Formula, Space group, Case, Functional, Remark, Result
Ba2CaCu2ZnO6(101) surface, P4/mmm, t_film = 11.0 Å, WC, -, electron work function 3.2 eV
Zr2N, I41/amd, "(001) surface, 4.8 Å film", PET-OMat-S (machine-learned potential), -, surface energy 1.5 J/m²
LaRu2GeP, I4mm, -, PBEsol, -, formation enthalpy -0.9 eV/atom
ordered Zr0.5Ti1.5Ge, I4mm, -, r2SCAN+SOC, doubtful: it includes the strain energy of another functional's geometry, formation enthalpy -0.7 eV/atom